DFT results

Formula, System, Theory, Remark, Result
Nb(110) with 0.8 Cl per nm² on its terrace, "etch step *NbCl2 + *Cl → NbCl3(g) (the Nb is an adatom, and takes Cl from the terrace), 1.23 nm² cell", r²SCAN+rVV10, not checked against measurements; the open-shell product is less sure, reaction energy to the separated products 6.06 eV; desorption energy (E_des) of the gas-phase product 5.46 eV; negative of the adsorption energy of the gaseous product in its most stable adsorbed form found 5.66 eV
a-SiO₂ (4.1 Si-CH₃/nm²), "reaction Mo(CO)6 → MoC6O6(CH3)* (in which the surface's Si-C bond parts, with what it took from the surface in brackets), simulation cell cross-section 1.45 nm²", rev-vdW-DF2//r²SCAN+rVV10, not checked against measurements; may include the release of crowding strain; one patch of a glass that a learned potential made; the slab may have a lower form, reaction energy from the separated reactants to the adsorbed products 0.14 eV
CH₂CHCCH₂(a) → CH₂CHCCH(a) + H(a) on the Ir(211) facet, -, rev-vdW-DF2, not checked against measurements, reaction energy for separately adsorbed reactants and products -0.49 eV
amorphous Si₂₈B₂₄N₅₄C₈H₁₀ cell representing SiBCN with 8 at.% H, "reaction Si-C + H2 → Si-H + H-C of one molecule with one Si-C bond, one representative site, d(Si–C) = 1.9 Å, attacked Si bound to 3 N + 1 C, leaving C to 2 B + 2 Si, ∠Si–C–X = 99°, 107°, 119°", PBE0-D3(BJ) on r²SCAN+rVV10 geometries, the same calculation in r2SCAN+rVV10 missed its lab check on reaction energies; the glass is a bond-switching model; this glass's gap and easiest reactions may be those of defects, ΔEr with respect to the isolated gas molecule and the empty glass host (exothermic if < 0) 0.60 eV
"CHNH(ads) → CH(ads) + NH(ads) on NiSi(010) (Ni–Si termination, axis order b < a < c)", -, optB88-vdW//rev-vdW-DF2, not checked against measurements, reaction energy for separately adsorbed reactants and products -0.67 eV
phosphosilicate glass with one P to eight Si (modelled as Si32P4O74), "reaction Si-O + HCl → Si-Cl + H-O of one molecule with one Si-O bond, at one 1.63 Å bond picked for a low product, with the attacked Si bonded to 4 O, and the leaving O to 2 Si at an angle of 137° to the bond", rev-vdW-DF2 on r²SCAN+rVV10 geometries, the same calculation in r2SCAN+rVV10 missed its lab check on reaction energies; the glass is a bond-switching model, ΔEr with respect to the isolated gas molecule and the empty glass host (exothermic if < 0) -0.18 eV
formation of Al(N(CH₃)₂)3* and Br* from Al(N(CH₃)₂)3Br* on the Al₃Ti(110) slab terminated by Al atoms, -, RPBE//rev-vdW-DF2, this method puts whole depositions too far uphill, reaction energy for separately adsorbed reactants and products -0.50 eV
reaction Al(acac)(CH3)2* → Al(CH3)2* + acac* on Al-terminated θ-CuAl2(001), acac: acetylacetonate, r²SCAN+rVV10//rev-vdW-DF2, this method puts whole depositions too far uphill; the surface itself rearranges, reaction energy for separately adsorbed reactants and products 0.44 eV
"SrTiO₃(001) (tetragonal phase, TiO₂ termination, no adsorbates)", "etch step *OH + *OH → *O + H2O(g) (H2O forming from OH and a neighbouring OH; once the site has reacted with 2 HBr), 1.21 nm^2 surface supercell", HSE06-D3(BJ)//r²SCAN+rVV10, not checked against measurements; the initial surface may have a lower form, "reaction energy to the separated products 2.06 eV; ΔE to the adsorbed final state, prior to desorption 0.82 eV"
otherwise H-covered Si(001)-(2×1) with SB steps (nonrebonded), "reaction SiCl2(g) → SiCl2* (addition to dangling bonds; the Si atom bridges the two sites) at two neighbouring atoms of a step's edge (bare Si and bare Si), periodic surface cell, 4.73 nm²", HSE06-D3(BJ)//r²SCAN+rVV10, not checked against measurements, energy of the product relative to the separated reactants -2.63 eV
amorphous InGaZnO₄ surface bearing 6.9 OH groups per nm², "reaction O-H* + O-WF5* → (O)2WF4* + HF (later ligand exchange; following O-H* + WF6 → O-WF5* + HF; the grafted W is bonded to one O and one OH of the surface), periodic surface cell, 1.16 nm²", rev-vdW-DF2//r²SCAN+rVV10, not checked against measurements; one patch of a glass that a learned potential made, reaction energy to the separated products 0.24 eV; energy change of reaction up to the adsorbed products 0.00 eV; E_des of the gaseous product 0.25 eV
reaction TaCl* + H* → Ta* + HCl* on Al-terminated Al₃Ta(110), -, rev-vdW-DF2, this method puts whole depositions too far uphill, reaction energy for separately adsorbed reactants and products 2.05 eV
bare W(110), "reaction SiMe3(NHSiMe3) → hmds* + H* (by N-H scission; SiMe3(NHSiMe3) = hexamethyldisilazane), 1.13 nm² cell", r²SCAN+rVV10, not checked against measurements, "energy change from isolated reactants to adsorbed products, surface annealed -1.72 eV"
the reaction Ru(dmbd)* → Ru(CH3C(CH)C(CH2)CH3)* + H* on Ru(10-15), "dmbd: 2,3-dimethylbutadiene", r²SCAN+rVV10//rev-vdW-DF2, this method puts whole depositions too far uphill, reaction energy for separately adsorbed reactants and products -0.12 eV
splitting of adsorbed cyclo[CH(SiCl₂)CHCHCHCH] into surface-bound cyclopentadienyl and SiCl₂ on the silicon-terminated (210) face of TiSi (lattice constants b < c < a), -, optB88-vdW//rev-vdW-DF2, not checked against measurements, reaction energy for separately adsorbed reactants and products -0.26 eV
the reaction SiH3Cl* → SiH2Cl* + H* on Ru/Si-terminated CsCl-type RuSi(110), -, optB88-vdW//rev-vdW-DF2, not checked against measurements, reaction energy for separately adsorbed reactants and products -0.04 eV
HCOO(ads) → CO₂(ads) + H(ads) on Rh(111) at a CO precoverage of 6.0 nm⁻², cell cross-section 1.01 nm^2, RPBE//rev-vdW-DF2, not checked against measurements, reaction energy for separately adsorbed reactants and products -0.35 eV
bare TiSi₂(001) in the C54 phase, "reaction [C4H7O]* + Hf(NMe2)4 → NMe2* + [C4H7O]Hf(NMe2)3* (Hf(NMe2)4 = tetrakis(dimethylamido)hafnium) at a full inhibitor layer of butanal (bound by butanal → C4H7O* + H*; 3.8 per nm²), simulation cell cross-section 1.57 nm²", optB88-vdW//r²SCAN+rVV10, not checked against measurements; other bonds change too; the slab has a lower form, reaction energy from the separated reactants to the adsorbed products -0.14 eV
the reaction SiH2F* → SiH2* + F* on Si/Ti-terminated Ti5Si3(0001), -, optB88-vdW//rev-vdW-DF2, not checked against measurements; the program warned about an electronic state, reaction energy for separately adsorbed reactants and products -0.77 eV
the reaction CH3CH(CH3)NCCHNC(CH3)CH3* → CH3CH(CH3)NCCH* + CH3C(CH3)N* on Co/Si-terminated CoSi(100), -, RPBE//rev-vdW-DF2, not checked against measurements, reaction energy for separately adsorbed reactants and products -0.61 eV
the reaction Si3H8* → SiH3SiH2* + SiH3* on Si-terminated PtSi(011) (axes b < a < c), -, r²SCAN+rVV10//rev-vdW-DF2, not checked against measurements, reaction energy for separately adsorbed reactants and products -1.86 eV
a-Al₂O₃ with an OH site density of 7.2 sites/nm², "reaction O-H* + MoCl5 → O-MoCl4* + HCl at a full inhibitor layer of acetic acid (bound by AcOH + OH* → C2H3O2* + H2O; 5.4 per nm²), less one molecule per cell,, simulation cell cross-section 1.11 nm²", optB88-vdW//r²SCAN+rVV10, "not checked against measurements; a surface atom is drawn up, over an unknown barrier; one patch of a glass that a learned potential made; the reference layer relaxed to a lower form; the slab has a lower form", reaction energy from the separated reactants to the adsorbed products -0.58 eV; reaction energy from the separated reactants to the separated products 0.05 eV
glassy Ta₃N₅, "reaction Ta-N + H2O → Ta-OH + H-N of one molecule with one Ta-N bond, one bond chosen as representative, 2.17 Å long, coordination 7 N at the attacked Ta and 3 Ta at the leaving N, angles to the bond at that N 98° and 100°", r²SCAN on r²SCAN+rVV10 geometries, the same calculation in r2SCAN+rVV10 missed its lab check on reaction energies; a learned potential made the glass; other bonds change too; the search is unsure in glasses with a metal; the molecule falls apart with no barrier; the attacked bond doesn't fully break, ΔEr with respect to the isolated gas molecule and the empty glass host (exothermic if < 0) -0.84 eV
otherwise clean Si(001)-2×1 with one C atom occupying the closest equivalent top site that is not bonded to the site, "reaction BH2* → BH* + H* (decomposition of an adsorbed fragment; the group's H moves to a surface Si atom that is three or more bonds from its site, and its B atom bonds to a surface Si atom that is bonded to its site) at the two atoms of one dimer (Si-BH2 and Si-H), periodic surface cell, 2.36 nm²", rev-vdW-DF2//r²SCAN+rVV10, not checked against measurements; the reference surface relaxed to a lower form; the surface rearranged as it relaxed, ΔE_rxn 0.45 eV; ΔE to the best-site product found -0.66 eV
reaction Ta(N(CH3)2)3(NH)* → Ta(HN(CH3)2)(N(CH3)2)2N* on N-terminated ε-TaN(10-11), -, r²SCAN+rVV10//rev-vdW-DF2, this method puts whole depositions too far uphill, reaction energy for separately adsorbed reactants and products 0.49 eV
"loss of one F atom from adsorbed SiFI₃ to the surface, forming SiI₃* and F*, on Si-terminated WSi₂(112) in the tetragonal phase", -, r²SCAN+rVV10//rev-vdW-DF2, not checked against measurements, reaction energy for separately adsorbed reactants and products -1.61 eV
the reaction COOH* → CO2* + H* on Si-terminated NiSi2(111), -, rev-vdW-DF2, not checked against measurements, reaction energy for separately adsorbed reactants and products -0.27 eV
reaction Co(Me-amd)2* + H* → Co(Me-amd)* + HMe-amd* on Al/Co-terminated CoAl(110), "HMe-amd: N,N'-dimethylacetamidine, Me-amd: N,N'-dimethylacetamidinate", r²SCAN+rVV10//rev-vdW-DF2, this method puts whole depositions too far uphill; the energy of spin polarization is rev-vdW-DF2's; the slab's lower magnetic state isn't used, reaction energy for separately adsorbed reactants and products 0.66 eV
otherwise bare Si(001)-(2×1), "reaction SiH2* → SiH* + H* (decomposition of an adsorbed fragment; the group's H moves to a surface Si atom that is bonded to its site) bridging neighbouring atoms of two dimers in one row (Si and Ge), periodic surface cell, 2.36 nm²", rev-vdW-DF2//r²SCAN+rVV10, not checked against measurements, ΔE to the best-site product found -0.63 eV
the reaction BHN(C(CH3)(NCH(CH3)2))(CH(CH3)2)* → BN(C(CH3)(NCH(CH3)2))(CH(CH3)2)* + H* on Cu(111), -, r²SCAN+rVV10//rev-vdW-DF2, not checked against measurements, reaction energy for separately adsorbed reactants and products -0.09 eV
elementary step Al(C₂H₅)₃* + Ti(CH₃)Cl₃* → Al(C₂H₅)₃Cl* + Ti(CH₃)Cl₂* on the Al-terminated (110) surface of γ-TiAl, -, RPBE//rev-vdW-DF2, this method puts whole depositions too far uphill; may include the slab's own magnetism, reaction energy for separately adsorbed reactants and products 0.00 eV
reaction CHNC(CH₃)NC* + O* → CNC(CH₃)NC* + OH* on the Ni(111) surface, -, r²SCAN+rVV10//rev-vdW-DF2, not checked against measurements, reaction energy for separately adsorbed reactants and products -0.66 eV